Computed values

Q: What does AM05 give for Cs2GaCl5 (I4mm)?
A: The volume is 36.0 Å³/atom.

Task: estimate the PET-OMat-S (machine-learned potential) result for Li₃CuCl₄ (#121).
Answer: formation energy -1.62 eV/atom